DFT results

According to AM05, an antimony-on-silicon substitution (Sb_Si) (next to 3 Co, 5 Hf and 1 Si) in Hf₃CoSi₃ (C2/m) (x_Sb = 16.7%) (remark: doubtful: the average over energy may be far from the value at the Fermi level itself, and can even change the other way) has an electronic density of states near the Fermi level (within about 0.4 eV) of 0.493 states/eV per atom.
At the DFT-LDA level, neutral tellurium on the titanium site (Te_Ti) (next to 6 Se) in Hf₃Ti₂Se₉Te (P3m1) (simulation box of 45 atoms) shows an electronic density of states near the Fermi level (within about 0.4 eV) of 0.255 states/eV per atom.